a (100)-oriented WPtNi2 surface (I-4m2, no. 119) (film 7.3 angstroms in thickness) was studied in vdW-DF3-opt1 (remark: doubtful: it includes the strain energy of another functional's geometry), where its surface energy σ equals 2.96 J/m2.
Within r2SCAN+D4, a (100)-oriented ordered Mg0.5Cd0.5S surface (P-4m2, no. 115) (film 18.3 angstroms in thickness) is found to have a surface energy σ of 0.66 J/m2.
Within DFT-HSE06, the (100) surface of Rb2UO4 (rubidium monouranate) (I4/mmm, no. 139) (film 8.7 angstroms in thickness) is found to have a surface energy σ of 0.51 J/m2.
The (111) surface of Nb (columbium) (Fd-3m, no. 227) (film 15.4 angstroms in thickness) was studied in r2SCAN+SOC, where its surface energy σ equals 2.51 J/m2. When Nb (Im-3m) is measured, the mean surface energy is 2.1 J/m² (high temperature, near melting point).
a (010)-oriented CoGa2 surface (Fddd, no. 70) (film 6.5 angstroms in thickness) was studied in optPBE-vdW (remark: doubtful: it includes the strain energy of another functional's geometry), where its surface energy σ equals 1.25 J/m2.
Within DFT-r2SCAN, the (110) surface of Ga2Si2O7 (C2/m) (9.7 Å film) is found to have a surface energy σ of 0.62 J/m2.
a (100)-oriented TaNbSn surface (I4mm, no. 107) (film 3.5 angstroms in thickness) was studied in HISS+SOC (remark: doubtful: it includes the strain energy of another functional's geometry), where its surface energy σ equals 2.28 J/m2.
a (010)-oriented Ga3Al2P2Sb3 surface (Cm, no. 8) (film 4.1 angstroms in thickness) was studied in PET-OMat-S (machine-learned potential), where its surface energy σ equals 0.46 J/m2.
Within DFT-HSE06, a (100)-oriented Ag2GeS2Te surface (Imm2, no. 44) (film 4.1 angstroms in thickness) is found to have a surface energy σ of 0.19 J/m2.
Within DFT-HSE06, a (11-20)-oriented MgSc2Pd4Sn surface (R-3m, no. 166) (film 6.8 angstroms in thickness) (remark: doubtful: it includes the strain energy of another functional's geometry) is found to have a surface energy σ of 1.23 J/m2.
a (110)-oriented Sc3MnNi2 surface (P4/mmm, no. 123) (film 4.4 angstroms in thickness) was studied in DFT-r2SCAN, where its surface energy σ equals 1.29 J/m2.
a (11-20)-oriented Li4ZnN2 surface (R-3m, no. 166) (film 9.0 angstroms in thickness) was studied in DFT-HSE06, where its surface energy σ equals 0.83 J/m2.
Within PET-OMat-S (machine-learned potential), the (100) surface of V7Cr (I4/mmm) (10.4 Å film) is found to have a surface energy σ of 2.46 J/m2.
The (11-20) surface of ScVB4 (P6/mmm) (4.5 Å film) was studied in PET-OMAD-S (machine-learned potential), where its surface energy σ equals 3.34 J/m2.
Within r2SCAN+rVV10, the (100) surface of Co3B (Pnma) (7.6 Å film) (remark: doubtful: it includes the strain energy of another functional's geometry) is found to have a surface energy σ of 3.21 J/m2.
The (0001) surface of Co3Ni (P63/mmc) (7.9 Å film) was studied in DFT (LDA) (remark: doubtful: it includes the strain energy of another functional's geometry), where its surface energy σ equals 3.03 J/m2.
Within BEEF-vdW, a (110)-oriented LaAuIn surface (Pnma, no. 62) (film 8.1 angstroms in thickness) (remark: doubtful: it includes the strain energy of another functional's geometry) is found to have a surface energy σ of 0.93 J/m2.
Within HISS, a (0001)-oriented Pt7Pd2 surface (P-31m, no. 162) (film 13.5 angstroms in thickness) (remark: doubtful: it includes the strain energy of another functional's geometry) is found to have a surface energy σ of 1.60 J/m2.
Within DFT-r2SCAN, a (100)-oriented BaTiRhP2 surface (I-4m2, no. 119) (film 7.9 angstroms in thickness) (remark: doubtful: it includes the strain energy of another functional's geometry) is found to have a surface energy σ of 1.38 J/m2.
The (10-10) surface of MgY4Zn2Al (R-3m) (5.9 Å film) was studied in DFT-HSE06 (remark: doubtful: it includes the strain energy of another functional's geometry), where its surface energy σ equals 1.23 J/m2.
Within DFT-PBEsol, a (010)-oriented Cu2CdGeS3Se surface (Cm, no. 8) (film 3.9 angstroms in thickness) is found to have a surface energy σ of 0.53 J/m2.
The (010) surface of Ti4CoAl3 (Cm) (4.5 Å film) was studied in DFT-r2SCAN, where its surface energy σ equals 1.78 J/m2.
Within DFT-PBEsol, the (11-20) surface of Al2BP2As (P3m1) (5.5 Å film) is found to have a surface energy σ of 0.97 J/m2.
Within mBEEF, the (100) surface of SrRhGa3 (I4mm) (13.0 Å film) (remark: doubtful: it includes the strain energy of another functional's geometry) is found to have a surface energy σ of 0.97 J/m2.